| compound | space group | theory | net spin moment [Bohr magnetons per atom] |
|---|---|---|---|
| CdThP2O8 | Pc | r²SCAN | 0.00 |
| Bi2Tl2Ag | Amm2 | r²SCAN | 0.00 |
| Fe3PtAl2 | P-3m1 | GGA-PBE | 1.04 |
| SnCl2F2 | Immm | rev-vdW-DF2 | 0.00 |
| TlAuRa2 | Pmma | r²SCAN | 0.00 |
| YInAs2O8 | I-4m2 | HSE | 0.00 |
| Be12V | I4/mmm | r²SCAN | 0.00 |
| CuLiI2 | I-42d | GGA-PBEsol | 0.00 |